Computed values

Formula & Space group & System & Theory & Average volume per atom [Å3/atom] \\
\hline
trigonal GaBAs2 & P3m1 & under biaxial strain of -1.2% in the (0001) plane & TM & 17.4 \\
Li2AlGaI8 & C2 & - & r2SCAN & 41.3 \\